Crystal; Symmetry; Case; Functional; Remark; Result
ZnSr2Se2F2; P-4m2, tetragonal; -; DFT (PBEsol); -; "lowest q = 0 optical phonon frequency ν_opt (minus sign if imaginary) 78.81 cm-1; ε_∞ (isotropic average) 4.990; direction-averaged n(0) 2.234"
CaO2; Immm, orthorhombic; -; DFT (PBEsol); -; ε_s 9.7
BiCdCsBr6; P312, trigonal; -; DFT (PBEsol); doubtful; m_e* 0.90 m_e
Sc2CdGa3; P3m1; -; optB88-vdW; -; E_form -0.46 eV atom⁻¹
TaFeO4; F222, orthorhombic; -; vdW-DF-cx; -; average volume per atom 12.2 A^3/atom
Bi2Sc6SbS3; C2/m, monoclinic; -; DFT-LDA; doubtful: it includes the strain energy of another functional's geometry; E_form -1.42 eV atom⁻¹
Nb2Te; P4/nmm; -; HSE06+D3(BJ); -; calculated energy gap 0.00 eV
BaBiSe3; C2/m; -; WC; -; calculated minimum direct energy gap 1.053 eV
RbCN; Pmmn, orthorhombic; -; TM; -; directionally averaged hole effective mass (harmonic mean) 3.571 m_e
Cu3Nb; I4/mmm, tetragonal; lattice fixed to that of NbAl3; r2SCAN meta-GGA; -; "nearest-neighbor distance averaged over all atoms 2.709 angstrom; mean Cu-site bond distance (CN = 12) 2.819 angstrom"
Rb2TlInBr4; P2/m; -; r²SCAN+SOC; -; calculated minimum direct energy gap 2.986 eV
GaYLaGe; Amm2, orthorhombic; -; DFT (PBEsol); -; "lowest q = 0 optical phonon frequency ν_opt (minus sign if imaginary) 97.33 cm-1; electron-phonon coupling strength λ 0.458; electronic mean free path at T = 300 K 3.072 nm"
AgLi3Cs2Cl4I2; P1, triclinic; -; DFT (PBEsol); -; "ε_∞ (isotropic average) 2.979; direction-averaged n(0) 1.726"
CoFeS2; P-4m2, tetragonal; -; rev-vdW-DF2; -; E_form -0.61 eV atom⁻¹
InZnCaBa; F-43m, cubic; -; r2SCAN meta-GGA; -; "density of states N(E) averaged over approximately E_F ± 0.2 eV 0.672 states/eV per atom; avg. Fermi velocity v_F 4.996 10⁵ m/s; isotropically averaged Drude plasma energy 4.385 eV; direction-averaged ρλ 14.83 10⁻¹⁶ Ω m²"
InScO3; Pmn21, orthorhombic; -; GW (G0W0 from r²SCAN); -; calculated energy gap 3.69 eV